Calculated properties

When the (100) face of barium yttrium sulfide BaY₂S₄ in Pnma, orthorhombic (terminated by Ba over S) is calculated with r2SCAN+rVV10, the outward displacement of the outermost Ba atoms relative to the slab centre is -0.30 Å.
When the (100) surface of CeCoGa in C2/m (ending in Ga over Ce) is calculated with r²SCAN, the outward displacement of the outermost Ga atoms relative to the slab centre is -0.15 Å.
We ran r2SCAN+rVV10 on the (011) face of cesium samarium manganese selenide CsSmMnSe₃ in Cmcm, orthorhombic (terminated by Mn over Se) and found that its outward displacement of the outermost Mn atoms relative to the slab centre is -0.17 Å.
We ran r²SCAN on the (01-15) face of delafossite AgInO₂ (terminated by half a plane of Ag over O) and found that its outward displacement of the outermost Ag atoms relative to the slab centre is -0.75 Å.